First-principles data

UAl$_3$ (uranium trialuminide) [Pm-3m], +2.25% uniaxial strain along [001] by DFT (PBEsol) (remark: not the ground state) → crystallographic density D$_x$ 6.974 g/cm3, average nearest-neighbour interatomic distance 2.967 Å, d$_{min}$(U–first shell) 2.967 Å, maximum first-shell bond length around uranium 3.009 Å, average lateral strain -0.523 % [expt.: unstrained UAl3 (Pm-3m): density 6.72 g/cm³ (X-ray density)]
intermetallic ZrTa$_4$ [Fmmm] by r2SCAN meta-GGA → crystallographic density D$_x$ 14.31 g/cm3, average nearest-neighbour interatomic distance 2.838 Å, unit-cell parameter a 3.335 Å, b-axis lattice constant 4.736 Å, length of lattice vector c 23.95 Å, average Zr-site bond length (8 nearest neighbors) 2.972 Å
intermetallic PdAu$_5$In$_2$ [Pmm2] by r2SCAN meta-GGA → crystallographic density D$_x$ 15.27 g/cm3, average nearest-neighbour interatomic distance 2.856 Å, unit-cell parameter a 4.753 Å, b-axis lattice constant 5.766 Å, length of lattice vector c 5.242 Å, average Pd-site bond length (12 nearest neighbors) 2.930 Å
intermetallic ReNi$_4$ [I4/m] by r2SCAN meta-GGA → crystallographic density D$_x$ 12.53 g/cm3, average nearest-neighbour interatomic distance 2.490 Å, unit-cell parameter a 5.619 Å, length of lattice vector c 3.534 Å, average Re-site bond length (12 nearest neighbors) 2.503 Å
CuAgAl$_2$S$_2$Te$_2$ [C2], P1 order with 50% unlike pairs by r2SCAN meta-GGA → crystallographic density D$_x$ 4.726 g/cm3, average nearest-neighbour interatomic distance 2.420 Å, unit-cell parameter a 8.275 Å, b-axis lattice constant 11.15 Å, length of lattice vector c 8.301 Å, cell angle beta (conventional cell) 90.70 °
RbKSc$_2$Sb$_2$O [I4mm] by r2SCAN meta-GGA → crystallographic density D$_x$ 4.110 g/cm3, average nearest-neighbour interatomic distance 2.783 Å, unit-cell parameter a 4.521 Å, length of lattice vector c 18.74 Å, average Sb-site bond length (4 nearest neighbors) 3.009 Å
PdSiP$_2$ [Ima2] by r2SCAN meta-GGA → crystallographic density D$_x$ 4.420 g/cm3, average nearest-neighbour interatomic distance 2.248 Å, unit-cell parameter a 7.404 Å, b-axis lattice constant 7.869 Å, length of lattice vector c 10.13 Å, average Pd-site bond length (4 nearest neighbors) 2.322 Å
CuLaPd [P-62m] by r2SCAN meta-GGA → crystallographic density D$_x$ 8.184 g/cm3, average nearest-neighbour interatomic distance 2.797 Å, unit-cell parameter a 7.302 Å, length of lattice vector c 4.072 Å, average Cu-site bond length (12 nearest neighbors) 3.054 Å
CsScMgF6 [P312] by r2SCAN meta-GGA → crystallographic density D$_x$ 3.188 g/cm3, average nearest-neighbour interatomic distance 2.107 Å, unit-cell parameter a 5.440 Å, length of lattice vector c 6.426 Å, average Mg-site bond length (6 nearest neighbors) 1.992 Å
SrCa$_4$MgS$_6$ (strontium calcium magnesium sulfide) [C2/m] by HSE06 hybrid DFT → crystallographic density D$_x$ 2.801 g/cm3, average nearest-neighbour interatomic distance 2.766 Å, unit-cell parameter a 6.945 Å, b-axis lattice constant 12.10 Å, length of lattice vector c 6.935 Å, cell angle beta (conventional cell) 109.0 °
Ti$_2$Rh$_2$Co$_2$ZnAl [Pmmm] by r2SCAN meta-GGA → crystallographic density D$_x$ 8.169 g/cm3, average nearest-neighbour interatomic distance 2.557 Å
intermetallic Nb$_2$Mo$_5$ [I4/mmm] by r2SCAN meta-GGA → crystallographic density D$_x$ 9.721 g/cm3, average nearest-neighbour interatomic distance 2.744 Å, unit-cell parameter a 3.186 Å, length of lattice vector c 22.40 Å, average Nb-site bond length (8 nearest neighbors) 2.786 Å
Nb$_4$CN$_3$ [Cmmm] by r2SCAN meta-GGA → crystallographic density D$_x$ 8.096 g/cm3, average nearest-neighbour interatomic distance 2.181 Å, unit-cell parameter a 6.280 Å, b-axis lattice constant 8.870 Å, length of lattice vector c 3.135 Å, average Nb-site bond length (6 nearest neighbors) 2.219 Å
FePd3Ni2 [Cmmm] by r2SCAN meta-GGA → crystallographic density D$_x$ 10.37 g/cm3, average nearest-neighbour interatomic distance 2.617 Å, unit-cell parameter a 3.820 Å, b-axis lattice constant 11.40 Å, length of lattice vector c 3.620 Å, average Pd-site bond length (12 nearest neighbors) 2.650 Å
CSi3 [P3m1] by r2SCAN meta-GGA → crystallographic density D$_x$ 2.710 g/cm3, average nearest-neighbour interatomic distance 2.023 Å, unit-cell parameter a 3.412 Å, length of lattice vector c 17.55 Å, average C-site bond length (4 nearest neighbors) 2.013 Å
CoGe (cobalt monogermanide) [P6$_3$/mmc], started as P63/mmc by r2SCAN meta-GGA → crystallographic density D$_x$ 8.177 g/cm3, average nearest-neighbour interatomic distance 2.380 Å, unit-cell parameter a 3.490 Å, length of lattice vector c 5.065 Å, smallest separation between any cobalt atom and another atom 2.380 Å [expt.: CoGe (Ni3Sn4 type, C2/m): density 8.24 g/cm³ (pycnometric)]
PbCd$_2$HgSe$_4$ (lead cadmium mercury selenide) [Ama2] by HSE06 hybrid DFT → crystallographic density D$_x$ 6.212 g/cm3, average nearest-neighbour interatomic distance 2.705 Å, unit-cell parameter a 8.988 Å, b-axis lattice constant 8.978 Å, length of lattice vector c 12.57 Å
intermetallic Co$_2$AgCu$_2$ [R-3m] by DFT (PBEsol) → crystallographic density D$_x$ 9.625 g/cm3, average nearest-neighbour interatomic distance 2.509 Å, unit-cell parameter a 2.573 Å, length of lattice vector c 31.85 Å, average Ag-site bond length (12 nearest neighbors) 2.650 Å
Zr$_2$WC$_2$ (zirconium tungsten carbide) [P4/mbm] by r2SCAN meta-GGA → crystallographic density D$_x$ 9.980 g/cm3, average nearest-neighbour interatomic distance 2.313 Å, unit-cell parameter a 6.221 Å, length of lattice vector c 3.356 Å, average C-site bond length (9 nearest neighbors) 2.499 Å
intermetallic ZrFeRhTl [F-43m] by r2SCAN meta-GGA → crystallographic density D$_x$ 11.49 g/cm3, average nearest-neighbour interatomic distance 2.773 Å, unit-cell parameter a 6.403 Å, average Tl-site bond length (8 nearest neighbors) 2.773 Å
NbRe3Se6Te2 [P3m1] by r2SCAN+D3(BJ) → crystallographic density D$_x$ 8.621 g/cm3, average nearest-neighbour interatomic distance 2.561 Å, unit-cell parameter a 3.470 Å, length of lattice vector c 25.50 Å, average Re-site bond length (6 nearest neighbors) 2.568 Å
Hf$_4$CO [I4$_1$md] by r2SCAN meta-GGA → crystallographic density D$_x$ 13.04 g/cm3, average nearest-neighbour interatomic distance 2.234 Å, unit-cell parameter a 7.588 Å, length of lattice vector c 6.564 Å, smallest separation between any hafnium atom and another atom 2.233 Å
Zr2V2SSe7 [P3m1] by r2SCAN+D3(BJ) → crystallographic density D$_x$ 5.331 g/cm3, average nearest-neighbour interatomic distance 2.587 Å, unit-cell parameter a 3.518 Å, length of lattice vector c 25.26 Å, average Zr-site bond length (6 nearest neighbors) 2.662 Å
rock-salt lanthanum antimonide [Fm-3m] by DFT (PBEsol) → crystallographic density D$_x$ 6.442 g/cm3, average nearest-neighbour interatomic distance 3.227 Å, unit-cell parameter a 6.453 Å, average La-site bond length (6 nearest neighbors) 3.227 Å [expt.: a = 6.47 Å (rock-salt)]